First-principles data

## elementary step CHCHCCH* + * → CHCCHC* + H* on Ru(10-15)
rev-vdW-DF2 results
remark: not checked against measurements
ΔE_rxn (species adsorbed separately): -0.19 eV